First-principles data

compound; symmetry; case; functional; remark; lowest principal value of the saddle's elastic dipole less the ground state's orientation average (positive if it expands the crystal) [eV]; middle principal value of the saddle's elastic dipole less the ground state's orientation average (positive if it expands the crystal) [eV]; highest principal value of the saddle's elastic dipole less the ground state's orientation average (positive if it expands the crystal) [eV]
rutile tin(IV) oxide; -; Pd hopping between interstitial positions, path: the lowest for long-range travel along one line, charge +2; HSE06; not checked against measurements; -2.3; 0.7; 0.7
cubic boron monoarsenide; -; S hopping between interstitial positions, path: the lowest for long-range travel, charge 0; HSE06; "an unconfirmed saddle; not checked against measurements"; -13.7; 4.5; 16.9
cubic yttrium sesquioxide; Ia-3; Co hopping between interstitial positions, path: the lowest for long-range travel, charge +1; PBEsol; "the supercell may bias an open shell's anisotropy; not checked against measurements"; -4.7; 4.7; 6.2
sapphire (aluminum(III) oxide); -; Pt hopping between interstitial positions, path: the lowest for long-range travel, charge 0; PBEsol; "depends on the cell's size; a rival form or path lies close; not checked against measurements"; -2.6; -0.9; 6.2
wurtzite ZnO; P63mc; S migration by the vacancy mechanism, path: the lowest for long-range travel within one plane, on O's site, paired with a vacancy of O, charge +2; HSE06; "a rival form or path lies close; not checked against measurements"; -9.3; -2.3; 1.0
quartz-type germanium(IV) oxide; -; Sn hopping between interstitial positions, path: the lowest for long-range travel along one line, charge +2; HSE06; not checked against measurements; -5.9; 0.2; 5.0
zinc-blende GaP; F-43m; Sc migration by the vacancy mechanism, path: the lowest for long-range travel, on Ga's site, paired with a vacancy of Ga, charge -3; r²SCAN; "a rival form or path lies close; not checked against measurements"; -6.4; 0.3; 4.1
alpha-beryllium monoxide; -; Zn hopping between interstitial positions, path: the lowest for long-range travel within one plane, charge +2; HSE06; not checked against measurements; -1.3; 0.7; 3.6